Computed values

According to PBEsol+D3, AgNaC₂ in P4/mmm has a reciprocal of the direction-averaged inverse hole effective mass of 0.938 m₀.
At the MS-PBEl level, Pb5CdS6 in P-3m1 shows a reciprocal of the direction-averaged inverse hole effective mass of 0.224 m₀.